Simulation summary

Calculations on CaCo2Si2 (space group P4/nmm, tetragonal) with r2SCAN meta-GGA yield a total magnetic moment per atom of 0.00 μB per atom.
Calculations on the AlTiN2(0 0 1) surface (space group P4/mmm, tetragonal) with r2SCAN meta-GGA (remark: on the AlN side of (001), with the saddle 0.64 eV below the gas) yield an energy barrier for dissociating gaseous H2O on the surface (r²SCAN) of 0.00 eV.
With r2SCAN+rVV10, we obtain for RbAlSe2 (space group C2/c, monoclinic) a bulk modulus of 19 GPa.
Calculations on delafossite SmCuO2 with r2SCAN meta-GGA yield a self-trapping energy for holes of 0.33 eV and a hole polaron level above the VBM of 1.02 eV.
With r2SCAN meta-GGA, we obtain for the corundum-type V2O3(01-12) surface (remark: on (01−12), next to O and V) an energy barrier for dissociating gaseous H2 on the surface (r²SCAN) of 0.71 eV, an activation barrier Ea for H2(ads) dissociation calculated with the r2SCAN functional of 0.97 eV, a H2 dissociation TS energy (r2SCAN) of 0.71 eV and a dissociative chemisorption energy of H2 with fragments on neighbouring sites at the r²SCAN level of 0.31 eV.
Calculations on In2W2N3 (space group P-6m2) with r2SCAN+rVV10 yield a ΔHf of -0.42 eV/atom.
Calculations on RhZnAl2 (space group P-3m1, trigonal) with r2SCAN meta-GGA yield a calculated density of 6.16 g/cc, a cohesive energy per atom of 4.17 eV/atom and a DOS at the Fermi level of 0.241 per eV per atom.
With r2SCAN meta-GGA, we obtain for ordered AuGa0.5Al1.5 (space group Pn-3m, cubic) a bulk modulus of 115 GPa.
Calculations on Cs6Cu3MnTa2Se4S8 (space group Fddd) with r2SCAN meta-GGA yield a shear modulus μ of 8 GPa and a Young modulus of 21 GPa.
Calculations on the (001) surface of Mn3NiGe3 (space group Pnma) with r2SCAN meta-GGA yield a surface energy per unit area of 1.34 J m-2.
Calculations on ZnBe3Se4 (space group Cm, monoclinic) with r2SCAN+rVV10 yield a ΔHf of -0.89 eV/atom.
With r2SCAN+rVV10, we obtain for Na2SnGeP2 (space group Pmn21) a total magnetic moment per atom of 0.00 μB per atom.
With r2SCAN meta-GGA, we obtain for a (1 0 0)-oriented surface of MgZnAlO2(BO3) (space group Pmc2_1, orthorhombic) (remark: may be polar) a surface energy per unit area of 1.84 J m-2.
With r2SCAN meta-GGA, we obtain for the (011) surface of Li3ScAl2C3 (space group Imm2) (remark: may be polar) a surface energy per unit area of 1.54 J m-2.
Calculations on SbB5As4O20 (space group I-4, tetragonal) with r2SCAN meta-GGA yield a total magnetic moment per atom of 0.00 μB per atom.
Calculations on Mg7TiO9 (space group P312, trigonal) with HSE06 hybrid DFT yield a ΔHf of -2.84 eV/atom.
Calculations on LiAgCu2HfTe2S2 (space group Cmm2, orthorhombic) with r2SCAN meta-GGA yield a shear modulus μ of 20 GPa and a Young modulus of 51 GPa.
With r2SCAN, against HSE06's band edges, we obtain for Si on P's site in Al2PBr3 (space group I-42d) an acceptor CTL w.r.t. VBM of 1.61 eV, a min(ET − EV, EC − ET) for the deepest defect level of 1.61 eV, a peak emission energy Eem of the defect of 1.66 eV and a defect capture barrier Eb (classical) of 1.11 eV.
Calculations on MgZn7Ge4O16 (space group P2, monoclinic) with r2SCAN meta-GGA yield a total magnetic moment per atom of 0.00 μB per atom.
Calculations on IrV2O6 (space group P4_2/mnm, tetragonal) with r2SCAN meta-GGA yield a largest site-resolved magnetic moment of 0.61 μB, a spontaneous magnetization of 0.13 T, an abs(P(EF)) of 100 % and an energy change from FM to the most stable non-FM ordering of 9 meV per magnetic atom.
With r2SCAN meta-GGA, we obtain for the (103) surface of Rh2ZnB2 (space group I4/mmm) (remark: on (103), C next to B, H to Rh) a dissociative chemisorption energy of CH4 with fragments on neighbouring sites at the r²SCAN level of 0.22 eV.
Calculations on SbB3O6 (space group P2_12_12_1, orthorhombic) with HSE06 hybrid DFT yield a calculated smallest direct gap of 5.72 eV.
With r2SCAN meta-GGA, we obtain for VP2O7 (space group C2/c, monoclinic) a shear modulus μ of 39 GPa and a Young modulus of 84 GPa.
Calculations on Hf2Nb3Ge4 (space group Pnma, orthorhombic) with r2SCAN meta-GGA yield a total magnetic moment per atom of 0.00 μB per atom.
With r2SCAN meta-GGA, we obtain for Nb2RuMo2Te4 (space group P4/m, tetragonal) a ΔHf of -0.29 eV/atom.
With the study of adsorption in HSE06 (starting from r2SCAN's structures), we obtain for the (100) surface of SrCu3Al2 (space group Pnma) a H adsorption energy (HSE06) of -0.75 eV, a N adsorption energy (HSE06) of -0.70 eV and a HSE06 adsorption energy difference ΔE_H* − ΔE_N* of -0.04 eV.
With GGA-PBEsol, we obtain for the (001) surface of LiBiZnO2(SO4) (space group Pnma) a surface energy per unit area of 0.49 J m-2.
With HSE06 hybrid DFT, we obtain for Bi2MgO6 (space group P-31m) a calculated bandgap of 2.06 eV. When Bi2MgO6 (trirutile, P42/mnm) is measured, the band gap is 1.61 eV.
With DD-RSH-CAM with spin-orbit coupling, we obtain for HgCd2F6 (space group Immm, orthorhombic) a calculated bandgap difference (lowest direct − fundamental, DD-RSH-CAM) of 0.02 eV.
With r2SCAN meta-GGA, we obtain for PbZn7Al16O32 (space group P-43m, cubic) a bulk modulus of 205 GPa.
With HSE06 hybrid DFT, we obtain for Pr8CoV3O16(AsO4)4 (space group Cm) (remark: 4f levels left out) a calculated band gap including spin-orbit coupling of 2.83 eV.
Calculations on K4NbAlAs4 (space group I222) with r2SCAN+rVV10 yield a ΔHf of -0.70 eV/atom.